{"compound": "CsRbAg₂Br₆", "space_group": "#119", "method": "PBEsol+D3(BJ)", "remark": "doubtful: it includes the strain energy of another functional's geometry", "energy of mixing from RbAgBr3 and CsAgBr3 in the I4/m structure [meV/atom]": -3.195}